Formula, Case, Functional, Remark, "Ga 2p3/2 binding energy (referenced to the vacuum level of the adsorbate-free surface, calibrated to one measured line) [eV]"
amorphous InGaZnO4 surface with OH at an areal density of 6.9 nm⁻², "surface Ga atom (bonded to 4 O, and to N of the adsorbate; 2.3 Å below the adsorbate-free surface's top heavy atom) beside intact adsorbed NH3, coverage 0.86 per nm²", HSE06 ΔSCF on r2SCAN+rVV10 geometries, "its lab check passed, but had no case like this; one small patch, and a learned potential made the glass; the surface is metastable, as it has a lower form; its calibration, in a metal, may not carry over", 1122.39
clean GaN(10-10) slab, "surface Ga atom (bonded to 3 N, and to Cl of the adsorbate; 0.2 Å below the adsorbate-free surface's top heavy atom) beside reacted SiMe3Cl (split into C2H6ClSi (on Ga and N) and CH3 (on Ga)), coverage 1.01 per nm²", PBEsol ΔSCF on r2SCAN+rVV10 geometries, "its lab check passed, but had no case like this; its calibration, in a metal, may not carry over; other products may be lower", 1121.92